Simulation summary

According to r2SCAN, an O atom (bonded to 2 In and 1 Zn; 3.30 Å from the defect) at an O vacancy (charge 0; the missing O was bonded to 3 In and 1 Zn; nearest metals In at 1.5 Å, In at 2.0 Å, Zn at 2.8 Å, In at 2.8 Å and In at 3.3 Å) in InGaZnO4 in a low-density amorphous state at 5.24 g/cm³ (remark: such values missed their lab check; a learned potential made the glass) has a ¹⁷O quadrupolar coupling constant C_Q of 4.38 MHz and an EFG asymmetry parameter η of 0.35.